short-circuited ZrN(111)/Al0.75Y0.25N(0001)/ZrN(111) capacitor with a wurtzite film and Zr-terminated electrodes, idealized single-domain stack with sharp interfaces, film of 8 cation planes with minority cations ordered in zigzag chains, its in-plane lattice imposed on ZrN (NaCl prototype) | LDA on r2SCAN+rVV10 geometries (remark: not checked against measurements; carriers spilled into the film in r2SCAN+rVV10, so barriers and fields reflect a pinned band edge, not the interface) | internal electric field along the film normal (positive along the polarization) 8.6 MV/cm
Pca2_1 ZrO2(001) ferroelectric capacitor with NiAl(110) top and bottom electrodes in short circuit, 8 cation layers thick, CsCl-type NiAl strained to match the film, abrupt interfaces, single domain, polarization referenced to cubic fluorite | LDA on r2SCAN+rVV10 geometries (remark: not checked against measurements; the electrode is strained by up to 7.8%; an electrode reconstructed) | internal electric field along the film normal (positive along the polarization) -1.0 MV/cm
short-circuited MIM structure (insulator: wurtzite AlN(0001), electrodes: TiC(110)), single-domain model, film thickness of 8 cation planes, TiC (rock salt) epitaxially strained to the film | PBEsol on r2SCAN+rVV10 geometries (remark: not checked against measurements; an electrode reconstructed; an interface reacted) | internal electric field along the film normal (positive along the polarization) -2.3 MV/cm
a shorted capacitor of polar (Pca21) Hf0.5Zr0.5O2 (001) between W(110) electrodes, 8 cation planes thick, ordered alloy, bcc W strained to fit the film, abrupt single-domain model, polarization counted from cubic fluorite | r2SCAN+rVV10 (remark: not checked against measurements) | internal electric field along the film normal (positive along the polarization) 2.7 MV/cm
short-circuited TiN(111)/ZnO(0001)/TiN(111) capacitor with a wurtzite film and Ti-terminated electrodes, single-domain model, film thickness of 8 cation planes, TiN (rock salt) epitaxially strained to the film | LDA on r2SCAN+rVV10 geometries (remark: not checked against measurements; an interface reacted; sensitive to the k-mesh; carriers spilled into the film in r2SCAN+rVV10, so barriers and fields reflect a pinned band edge, not the interface) | internal electric field along the film normal (positive along the polarization) 2.3 MV/cm
shorted metal-ferroelectric-metal structure of Pca2_1 ZrO2(001) with Ti-terminated TiN(111) as top and bottom electrodes, 8 cation planes thick, rock-salt TiN strained to fit the film, abrupt single-domain model, polarization counted from cubic fluorite, with 1/2 O added for each outermost cation at its top interface, polarized toward the top interface | r2SCAN+rVV10 (remark: not checked against measurements) | internal electric field along the film normal (positive along the polarization) -3.0 MV/cm
short-circuited SrRuO3/PbTiO3/SrRuO3 (001) capacitor with a tetragonal P4mm film and RuO2-terminated electrodes, 17 cation planes, PbO termination, cubic perovskite SrRuO3 electrodes adopting the film's in-plane lattice, abrupt single-domain model, Ca occupying all terminal cation sites at the top interface, polarization vector pointing into the top interface | PBEsol on r2SCAN+rVV10 geometries (remark: not checked against measurements; sensitive to spin; a band edge is near the Fermi level in r2SCAN+rVV10, so carriers may spill into the film) | internal electric field along the film normal (positive along the polarization) -3.5 MV/cm
a shorted capacitor of polar (Pca21) ZrO2 (001) between B-ended TiB2(0001) electrodes, 8 cation planes thick, AlB2-type TiB2 strained to fit the film, abrupt single-domain model, polarization counted from cubic fluorite | RPBE on r2SCAN+rVV10 geometries (remark: not checked against measurements) | internal electric field along the film normal (positive along the polarization) 3.7 MV/cm
a shorted capacitor of wurtzite Al0.67Sc0.33N (0001) between Mo(110) electrodes, 8 cation planes thick, ordered alloy with zigzag chains of the rarer cation, bcc Mo strained to fit the film, abrupt single-domain model, with 1/3 H added for each outermost cation at its top interface, polarized toward the top interface | PBEsol on r2SCAN+rVV10 geometries (remark: not checked against measurements) | internal electric field along the film normal (positive along the polarization) 1.7 MV/cm
short-circuited Pt/o-Hf0.5Zr0.5O2/Pt heterostructure (polar Pca2_1 phase, all layers (111)-oriented), 6 cation planes thick, ordered alloy, fcc Pt strained to fit the film, abrupt single-domain model, polarization counted from cubic fluorite, with W in place of all the outermost cations and 1 O added for each outermost cation at its top interface, polarized toward the top interface | r2SCAN+rVV10 (remark: not checked against measurements; an electrode reconstructed; the film became distorted at an interface) | internal electric field along the film normal (positive along the polarization) -3.4 MV/cm
shorted MIM structure with rhodium-terminated RhAl(001) plates and a (001)-oriented P4mm KNbO3 insulator, 16 cation planes thick, ending in NbO2 below and KO above, CsCl-type RhAl strained to fit the film, abrupt single-domain model, polarized toward the top interface, reached by spontaneous reversal from the opposite polarity | r2SCAN+rVV10 (remark: not checked against measurements; the electrode is strained by up to 5.6%; sensitive to the k-mesh; carriers spilled into the film in r2SCAN+rVV10, so barriers and fields reflect a pinned band edge, not the interface) | internal electric field along the film normal (positive along the polarization) -0.7 MV/cm
a shorted capacitor of polar (Pca21) HfO2 (001) between C-ended TiC(111) electrodes, 8 cation planes thick, rock-salt TiC strained to fit the film, single domain, polarization counted from cubic fluorite | LDA on r2SCAN+rVV10 geometries (remark: not checked against measurements; an electrode reconstructed; an interface reacted) | internal electric field along the film normal (positive along the polarization) 6.4 MV/cm
shorted capacitor of wurtzite Al0.67Sc0.33N (0001) on Mo(110) and under Ti-ended TiN(111), 8 cation planes thick, ordered alloy with zigzag chains of the rarer cation, bcc Mo and rock-salt TiN strained to fit the film, abrupt single-domain model, polarized away from the top interface | LDA on r2SCAN+rVV10 geometries (remark: not checked against measurements; the top electrode is strained by up to 5.6%) | internal electric field along the film normal (positive along the polarization) 3.7 MV/cm
(0001)-oriented wurtzite Al0.67Sc0.33N between shorted (110)-oriented tungsten electrodes, 8 cation planes thick, ordered alloy with zigzag chains of the rarer cation, bcc W strained to fit the film, abrupt single-domain model, with 2/3 N added for each outermost cation at its top interface, polarized away from the top interface | TASK on r2SCAN+rVV10 geometries (remark: not checked against measurements; an electrode reconstructed) | internal electric field along the film normal (positive along the polarization) -3.2 MV/cm
Pca2_1 ZrO2(001) ferroelectric capacitor with IrAl(110) top and bottom electrodes in short circuit, 8 cation layers thick, CsCl-type IrAl strained to match the film, abrupt interfaces, single domain, polarization referenced to cubic fluorite | TASK on r2SCAN+rVV10 geometries (remark: not checked against measurements) | internal electric field along the film normal (positive along the polarization) 2.3 MV/cm
a shorted capacitor of wurtzite Al0.75Sc0.25N (0001) between V(110) electrodes, 8 cation planes thick, ordered alloy with zigzag chains of the rarer cation, bcc V strained to fit the film, single domain | LDA on r2SCAN+rVV10 geometries (remark: not checked against measurements; the electrode is strained by up to 5.3%; an interface reacted) | internal electric field along the film normal (positive along the polarization) 2.8 MV/cm
polar Pca2_1 Hf0.5Zr0.5O2(001) slab between the (111) faces of two iridium electrodes shorted together, monodomain ordered-alloy ferroelectric 8 cation layers thick, fcc Ir constrained to its in-plane lattice, abrupt interfaces, polarization with respect to Fm-3m fluorite | TASK on r2SCAN+rVV10 geometries (remark: not checked against measurements; the electrode is strained by up to 6.7%) | internal electric field along the film normal (positive along the polarization) 2.8 MV/cm
Pca2_1 Hf0.5Zr0.5O2(001) ferroelectric capacitor with RuAl(110) top and bottom electrodes in short circuit, 8 cation planes thick, ordered alloy, CsCl-type RuAl strained to fit the film, abrupt single-domain model, polarization counted from cubic fluorite, with 1 O removed for each outermost cation at its top interface, polarized toward the top interface | r2SCAN+rVV10 (remark: not checked against measurements) | internal electric field along the film normal (positive along the polarization) -6.1 MV/cm
short-circuited V/o-HfO2/V heterostructure (polar Pca2_1 phase, all layers (111)-oriented), 6 cation monolayers, bcc vanadium epitaxially strained to the film, atomically sharp interfaces, single domain, P measured from cubic fluorite | PBEsol on r2SCAN+rVV10 geometries (remark: not checked against measurements; an electrode reconstructed) | internal electric field along the film normal (positive along the polarization) 1.0 MV/cm
polar Pca2_1 ZrO2(111) slab between the (0001) faces of two ruthenium electrodes shorted together, 6 cation planes thick, hcp Ru strained to fit the film, abrupt single-domain model, polarization counted from cubic fluorite, with 1/2 O removed and 1/2 N added for each outermost cation at its top interface, polarized toward the top interface | PBEsol on r2SCAN+rVV10 geometries (remark: not checked against measurements) | internal electric field along the film normal (positive along the polarization) -0.7 MV/cm
polar Pca2_1 Hf0.5Zr0.5O2(001) slab between the (110) faces of two molybdenum electrodes shorted together, 8 cation layers thick, ordered alloy, bcc Mo strained to match the film, abrupt interfaces, single domain, polarization relative to cubic fluorite, 1/6 extra O per outermost cation at the top interface, P pointing toward that interface | RPBE on r2SCAN+rVV10 geometries (remark: not checked against measurements) | internal electric field along the film normal (positive along the polarization) 0.3 MV/cm
tetragonal (P4mm) PbZr0.5Ti0.5O3(001) sandwiched between short-circuited Pd(001) electrodes, 17 cation planes, PbO-terminated, ordered alloy, fcc Pd strained to the film, single domain | PBEsol on r2SCAN+rVV10 geometries (remark: not checked against measurements; an interface reacted) | internal electric field along the film normal (positive along the polarization) 0.6 MV/cm
a shorted capacitor of polar (Pca21) ZrO2 (001) on Ti-ended TiN(111) and under Mo(110), 8 cation planes thick, rock-salt TiN and bcc Mo strained to fit the film, abrupt single-domain model, polarization counted from cubic fluorite, polarized toward the top interface | LDA on r2SCAN+rVV10 geometries (remark: not checked against measurements) | internal electric field along the film normal (positive along the polarization) 3.0 MV/cm